According to r2SCAN ΔSCF, a Zn atom (with a share of the trapped electrons; neighbours O at 1.95, 1.99 and 2.04 Å; nearest metal Zn at 2.47 Å; 1.82 Å from the defect) at an O vacancy (charge 0; the missing O was bonded to 1 Ga and 3 Zn; nearest metals Ga at 1.6 Å, Zn at 1.8 Å, Zn at 1.8 Å, Zn at 3.1 Å and Ga at 3.4 Å) in a-InGaZnO4 cooled at a rate of 3 × 10¹² K/s (remark: not checked against measurements; a learned potential made the glass) has a core-electron binding energy shift ΔCEBE of Zn 2p from the Zn mean in the defect-free film of 0.13 eV.